First-principles data

Mg-doped polar orthorhombic Hf0.25Zr0.75O2 (Pca2₁) with Mg on 6.25% of cation sites and charge-compensating vacancies on 3.12% of O sites, stress-free, one quasi-random Zr23Hf7Mg2O62 cell, uniform polarization reversal through the tetragonal structure / r²SCAN+rVV10 (remark: this method missed its lab check; real films switch at far lower fields) / homogeneous-switching coercive field from the path's steepest slope, forward: 7.8 MV/cm / intrinsic coercive field from the maximum slope of the switching path, backward: 6.1 MV/cm
C on N's site beside a vacancy of N in free-standing monolayer h-BN / rev-vdW-DF2 (remark: a lower bound, as the guest's own compounds aren't counted; not checked against measurements) / neutral-defect formation energy (boron-rich, C from graphite): 4.68 eV / neutral-defect formation energy (nitrogen-rich, C from graphite): 9.78 eV
β-Si3N4(0001) with 6.0 NH2 and 6.0 NH per nm², reaction N-Ta(NH2)(NMe2)3* + NH3 → N-Ta(NH2)2(NMe2)2* + HNMe2 (co-reactant's ligand exchange; following N-H* + Ta(NMe2)5 → N-Ta(NMe2)4* + HNMe2 and then N-Ta(NMe2)4* + NH3 → N-Ta(NH2)(NMe2)3* + HNMe2; the grafted Ta is bonded to one NH of the surface), 1.50 nm² cell / r²SCAN+rVV10 / saddle-point distance R(H···N) of the bond formed in the reaction: 1.33 Å / saddle-point distance R(Ta···N) of the bond formed in the reaction: 2.30 Å / TS bond length of the scissile N-H bond: 1.26 Å / TS bond length of the scissile Ta-N bond: 2.29 Å / lower bound on the magnitude of the TS imaginary frequency: 1111 1/cm
amorphous In-Zn mixed oxide with a molar In-to-Zn ratio of 2:1, O atom (bonded to 1 In and 3 Zn; 3.43 Å from the defect) at an O vacancy (charge +2; the missing O was bonded to 4 In; nearest metals In at 2.4 Å, In at 2.5 Å, In at 2.5 Å, In at 2.7 Å and Zn at 3.5 Å) / r2SCAN (remark: not checked against measurements; a learned potential made the glass; without the cell's charged background, about 0.2 eV higher per unit of positive charge; with the core hole its sign may differ) / O 1s binding energy shift without final-state effects, relative to the O average in the defect-free film: 0.27 eV / initial-state oxygen 1s core-electron binding energy minus that of the same atom without the defect: 0.04 eV
NiCl2 on Al/Ni-terminated NiAl(110) with 12.8 preadsorbed Al atoms/nm², 0.94 nm² cell / r²SCAN+rVV10//rev-vdW-DF2 (remark: the same calculation in rev-vdW-DF2 missed its lab check on clean surfaces; it may split as it lands) / surface binding energy of the adsorbate, E_b (negative if bound): -4.34 eV / change in adsorption energy relative to the clean surface (positive = weaker binding): -1.58 eV
gas-phase reaction MoH2Cp2 + Si(NH2)4 → MoH(NHSi(NH2)3)Cp2 + H2, second reactant: a molecular model of an amino group; surface modeled: silicon nitride / r²SCAN-D4//ωB97X-D3(BJ) (remark: not checked against measurements) / ΔH_r(T = 298 K): 50.9 kJ/mol
the reaction TaCl5* + H* → TaCl4* + HCl* on Si-terminated TaSi2(10-12) precovered with 13.8 H per nm², 1.53 nm² cell / RPBE//rev-vdW-DF2 (remark: the surface itself rearranges; the layer rearranges into a higher form than its reference, and a lower one may exist; the barrier may be too low, as DFT didn't follow the whole path; DFT didn't follow the whole path) / barrier height from the separately adsorbed reactants: 2.09 eV
AsGa, hydrogen–nitrogen defect pair (H_i–N_As), net spin 0 μB at charge +1 and 1 μB at charge 0 / r2SCAN (remark: such values missed their lab check) / ΔE_rel at q = +1, initial geometry q = 0: 0.41 eV / Huang–Rhys factor S for relaxation in charge state +1 from the geometry of charge state 0: 27 / effective mode energy in charge state +1, one-dimensional +1/0 configuration coordinate: 15 meV / ΔE_rel at q = 0, initial geometry q = +1: 0.33 eV / Huang–Rhys factor S for relaxation in charge state 0 from the geometry of charge state +1: 20 / effective mode energy in charge state 0, one-dimensional +1/0 configuration coordinate: 16 meV
diamond cubic Si [Fd-3m], Hf on Si's site, neutral, Hf relaxed off the site / PBEsol (partly with r²SCAN force constants) + T-matrix (remark: not checked against measurements; from a small supercell, whose images affect the defect strongly) / frequency of the lowest phonon-scattering resonance, sharp or broad, determined from scattering phase shifts: 1.7 THz
Mg diffusion along the coincidence interface of Cu(111) with C-terminated 3C-SiC(-1-1-1), matched at 13:9 surface cells, rotated by 13.9°, SiC strained by -1.4% and -1.4% / PBEsol (remark: the same calculation in r2SCAN missed its lab check; an idealized interface) / energy of the segregated solute minus that at its most stable site in bulk Cu: -0.97 eV
first TS of acid hydrolysis of the Si–O bond of Si(OSiH3)F2–OSiH3 (SiO2 cluster model) with H3O⁺ in aqueous solution, 4 further explicit waters, etchant at 1 mol/L, associative path; at this point: Si-O forms / B3LYP-D4/C-PCM / Si–O_LG distance (LG: leaving group): 1.632 Å / imaginary frequency (absolute value): 166 1/cm / bond-forming Si–O distance: 2.275 Å / entering group–reaction centre–leaving group angle: 81 deg
alpha-Al2O3 [R-3c], Hg on Al's site, charge +1, spin 1, about C3 symmetry, nucleus: Hg with 6 O at 2.06 to 2.17 Å, part of the defect and with the most spin / PBEsol on HSE06 geometries / spin density integrated over the atom's Voronoi cell: 0.419 electrons
Mo–(CH3)3CN bond scission step Mo((CH3)3CN)2(N(CH3)2)2* → Mo((CH3)3CN)(N(CH3)2)2* + (CH3)3CN* on an Mo(110) surface carrying 11.4 Si atoms nm⁻², 1.75 nm² cell / rev-vdW-DF2 (remark: the surface itself rearranges) / molybdenum-nitrogen distance in the activated complex (bond being broken): 2.36 Å / magnitude of the imaginary frequency at the transition state in the rigid-slab approximation: 129 1/cm / transition-state net Bader charge of the adsorbate: -2.18 e / zero-point vibrational energy correction to the forward reaction barrier: -0.04 eV
Ni atom dissolved interstitially in amorphous MgAl2O4, charge +1, mean over cells / r2SCAN (remark: a learned potential made the glass) / Bader charge of Ni at the migration saddle point: 0.58 e / net spin moment at the transition state of migration: 1 Bohr magnetons / shortest interatomic distance to Ni at the migration transition state: 1.92 Å / E_strain of the glass (transition state of migration): 2.18 eV
amorphous In-Zn mixed oxide with a molar In-to-Zn ratio of 1:1, Zn atom (bonded to 4 O; 2.47 Å from the defect) at interstitial H (charge -1; as a hydroxyl; nearest metals Zn at 2.4 Å, Zn at 2.5 Å, Zn at 2.8 Å, Zn at 2.8 Å and Zn at 2.8 Å) / HSE06 on r²SCAN geometries (remark: such values missed their lab check; a learned potential made the glass; it may ionize in a larger cell; metals trap two of the electrons, and in HSE06 such forms are almost never as stable as charge +1) / ⁶⁷Zn NQCC (C_Q): 25.0 MHz
Ti48Al12O40 (amorphous), melt-quenched / PBEsol (remark: a learned potential made the glass) / mass density: 4.36 g/cm³
[GeF(OH)(H2O)2] in aqueous solution, seesaw, singlet / B3LYP-D4/C-PCM with no outer waters / largest harmonic vibrational wave number ν̃: 3824 1/cm
O vacancy in a-SnO2 / DD-PBE0 (remark: a learned potential made the glass; leaves out levels buried in the valence band; some of its traps are shallow in r2SCAN, and may ionise in a larger cell) / σ(occupied KS defect level) over sites, q = 0: 0.41 eV
c-AsB, hydrogen–beryllium defect pair (H_i–Be_B), charge 0, Cs symmetry / r2SCAN / H-Be bond distance at the defect in the 64-site cell with one k-point: 1.385 Å / net μ_spin: 0 Bohr magnetons
reaction RhO(MeCp)* → Rh(MeCp)* + O* on Rh(211) / harmonic transition-state theory on r²SCAN+rVV10//rev-vdW-DF2 (remark: the same calculation in rev-vdW-DF2 missed its lab check on barriers; an adsorbate's ring lies on the surface, and has nearly left its metal; the slab's lower magnetic state isn't used) / log10 of the reverse rate constant in s⁻¹ at 300 °C, per site at unit coverages: 8.0
(101)-oriented α-cristobalite SiO2 with a single-silanol surface concentration of 4.9 × 10¹⁴ cm⁻², S atom (in CoHS; bonded to H and Co; accepting an H bond from O) of the adsorbed product of the step O-Co(C5H5)* + H2S → O-Co(SH)* + CpH (earlier: CoCp2 binds at O-H and loses Cp as CpH), coverage 0.61 per nm² / PBEsol ΔSCF on r²SCAN+rVV10 geometries (remark: not checked against measurements; the product may have lower forms) / S 2p3/2 CLS relative to S coordinated to 2 H in an isolated H2S molecule: -2.27 eV
a-InGaZnO (In:Ga:Zn = 4:2:3), In atom (neighbours O at 2.13, 2.17, 2.19, 2.29, 2.35 and 2.44 Å; nearest metal Zn at 3.07 Å; 3.6 Å from the defect) at an O vacancy holding one H (charge 0; as H on metal; the missing O was bonded to 1 In, 1 Ga and 2 Zn; nearest metals Zn at 1.8 Å, Ga at 1.9 Å, Zn at 2.1 Å, In at 2.6 Å and Zn at 3.3 Å) / LAK on r²SCAN geometries (remark: a learned potential made the glass; it may ionize in a larger cell; this form is never the stable one in HSE06) / s-orbital spin population in the atom's PAW sphere: 0.005 electrons / p-orbital spin population in the atom's PAW sphere: -0.001 electrons / atomic d spin population ρ_d within the PAW radius: 0.000 electrons
hexagonal NNb [P-6m2, #187], vacancy-mediated bismuth diffusion, on Nb's site, paired with a vacancy of Nb / r2SCAN (remark: not checked against measurements; activation energies built on it missed their lab check) / in-plane migration barrier, (001) plane: 3.15 eV / upper limit on the migration energy for diffusion in all three dimensions: 3.53 eV / highest saddle-point energy for solute jumps, relative to the most stable solute–vacancy pair: 1.69 eV
V_O+H complex in a-InTiO with In:Ti = 5:1, mean over 3 sites with 4 In around the site / HSE06 (remark: a learned potential made the glass; not checked against measurements; in r2SCAN it would probably ionise first at some sites) / minimum barrier for a single hop converting M–H to hydroxyl, q = +1: 1.13 eV